4H-SiC (P63mc), Ir on Si's site, 4H polytype, charge -1, spin 1, on the hexagonal site of Si, about Cs symmetry, nucleus: C with 4 Si at 1.87 to 1.89 Å, 4.77 Å from the atom with the most spin, mean of 2 alike / r²SCAN on HSE06 geometries (remark: the ground state is unsure) / spin-up minus spin-down electron count in the atom's Voronoi cell: 0.019 electrons
orthorhombic HfO2 (Pca2_1), complex formed by a Zr atom occupying a Hf lattice site and an Y atom occupying a Hf lattice site, charge 0, spin 1/2, about C1 symmetry, nucleus: Zr with 7 O at 2.04 to 2.25 Å, part of the defect, 4.38 Å from the atom with the most spin / PBEsol on HSE06 geometries (remark: the electron may be partly the host's own) / spin-up minus spin-down electron count in the atom's Voronoi cell: 0.000 electrons